First-principles data

## amorphous HfO2 with 6.7 OH per nm², F atom (bonded to C, and to Hf of the surface) of intact adsorbed CH3F, coverage 0.84 per nm²
HSE06 ΔSCF on r²SCAN+rVV10 geometries results
remark: its lab check passed, but had no case like this; one small patch, and a learned potential made the glass
core-level F 1s binding energy (from the vacuum level of the adsorbate-free surface, calibrated to one measured line): 692.25 eV

## hydroxylated hexagonal La2O3(0001) surface at a coverage of 10.0 OH nm⁻², F atom (in F5W; bonded to W, and to 2 La of the surface) of the adsorbed product of the step O-H* + WF6 → O-WF5* + HF, adsorbed at an areal density of 0.83/nm²
PBEsol ΔSCF on r²SCAN+rVV10 geometries results
remark: its lab check passed, but had no case like this; one of several forms of this termination; the surface is metastable, as it has a lower form; the product may have lower forms; a little less sure, as it converged slowly
core-level F 1s binding energy (from the vacuum level of the adsorbate-free surface, calibrated to one measured line): 687.91 eV

## bare GaN(10-10), F atom (bonded to Mo, and to Ga of the surface; F-Mo 2.11 Å, F-surface Ga 2.04 Å; one of 2 alike) of intact adsorbed MoF6, coverage 1.01 per nm²
HSE06 ΔSCF on r²SCAN+rVV10 geometries results
remark: its lab check passed, but had no case like this
core-level F 1s binding energy (from the vacuum level of the adsorbate-free surface, calibrated to one measured line): 689.55 eV

## partially F-terminated AlN(0001) (three F to every four top Al atoms), surface F atom (bonded to H and Al; donating an H bond to Br; level with the adsorbate-free surface's top heavy atom) beside reacted HBr (split into Br (on Al) and H (on F)), adsorbed at an areal density of 1.00/nm²
HSE06 ΔSCF on r²SCAN+rVV10 geometries results
remark: its lab check passed, but had no case like this; the slab has an unscreened polarization field; the slab's own field lowers the top's lines by roughly 0.55 eV against the substrate's; other products may be lower
core-level F 1s binding energy (from the vacuum level of the adsorbate-free surface, calibrated to one measured line): 693.61 eV